In₂GaAlP₄ (Pc), neutral aluminum vacancy (V_Al), 32-atom host supercell by r2SCAN → maximum host-atom displacement Δr_max 2.283 Å
Cs₃CoCl₅ (I4/mcm), neutral copper in an interstitial position (Cuᵢ), 36-atom host supercell by r2SCAN → maximum host-atom displacement Δr_max 0.745 Å